Compound; Case; Functional; Remark; Normal kinetic energy of the Cl atom at 8.71 fs [eV]; Normal kinetic energy of the Cl atom at 17.71 fs [eV]; Normal kinetic energy of the Cl atom at 26.71 fs [eV]; Normal kinetic energy of the Cl atom at 37.21 fs [eV]; Normal kinetic energy of the Cl atom at 49.21 fs [eV]; Normal kinetic energy of the Cl atom at 62.71 fs [eV]
rearranged form of bare monoclinic HfO2(001), then modified (added HCl: 0.9 per nm²); recoil ejection of Cl from the surface, kick along the outward normal to the Cl atom, which has 2 Cl-Hf bonds to the surface and lies 0.86 Å below the highest atom, 1.06 nm² cell at 0 K, one trajectory after a recoil of 6.909 eV; r2SCAN molecular dynamics; the fragment may still share charge with the slab where its flight was stopped; 6.46; 5.56; 4.66; 3.76; 2.97; 2.34